Ag4 Ba3 Ca1 F4 Se2 Te2 (space group I4mm), biaxial ε_∥ = +2.4%, (001) plane; DFT-r2SCAN; energy relative to the unstrained cell: 4.193 meV/atom; mean in-plane stress, positive in tension: 1.228 GPa
C1 Co2 Pb2 Y2 (space group C2/m); DFT-r2SCAN; density of states within about 0.2 eV of the Fermi level: 0.604 states/eV per atom
At1 N1 Zr1 (space group Pmmn); vdW-DF2; electron effective mass: 0.47 m_e
Ru-Ir-Co compound Ru2Ir9Co (space group P4/mmm), biaxial ε_∥ = +0.5%, (100) plane; PBEsol+DMFT; largest lasting moment of a d shell in the paramagnet: 0.359 μB; largest instantaneous moment of a d shell: 1.564 μB; mass enhancement of the quasiparticles: 1.135
W-Mo-Ga compound W2MoGa2 (space group P4/mbm); DFT-PBEsol; formation energy: 0.26 eV/atom
Co-Ni-Pt compound Co3Ni3Pt2 (space group R3m); PET-OMat-S (machine-learned potential); formation energy: 0.07 eV/atom
Sc-Pt-Cd compound ScPt2Cd (space group P4/mmm); rMS-RPBEl; volume: 17.4 Å³/atom
C2H6Cl5SeTa (space group Cmc21), at p = 0.5 GPa; r2SCAN+D3(BJ); hole mass (harmonic mean over directions): 3.858 m_e
lanthanum iron iridium silicide (LaFeIrSi2) (space group F222), ordered F222 structure; PET-OMat-S (machine-learned potential); formation energy: -0.85 eV/atom
Ni-Co-Sn compound Ni4CoSn (space group C2/m); rVV10+SOC; density of states within about 0.2 eV of the Fermi level: 1.092 states/eV per atom; largest spin moment on one atom: 1.318 μB; largest orbital moment on one atom, in size: 0.079 μB
Cl2 Sr2 Te1 (space group R-3m); SCAN+rVV10; electron effective mass: 0.57 m_e
layered hexagonal MgMoN2, biaxial ε_∥ = -1.5%, (0001) plane; PBE0@PBE; calculated band gap: 2.26 eV
Ge1 Sc4 Se8 Sn1 (space group R3m); DFT (LDA); electron effective mass: 0.96 m_e
titanium tin phosphide (Ti2SnP) (space group P63/mmc); r2SCAN-L; formation energy: -0.79 eV/atom
alpha-tetrafluoromethane (space group C2/c), at p = 6 GPa; DFT (LDA); calculated smallest direct gap: 9.931 eV
titanium nickel sulfide (Ti3NiS6) (space group R-3), uniaxial strain ε = +3% along [1-100]; GFN1-xTB (tight binding) (remark: doubtful: it relaxed to a cell whose proportions differ from the given one's by over 8%); density of states within about 0.2 eV of the Fermi level: 2.182 states/eV per atom; energy relative to the unstrained cell: 4.199 meV/atom; uniaxial stress, positive in tension: 2.384 GPa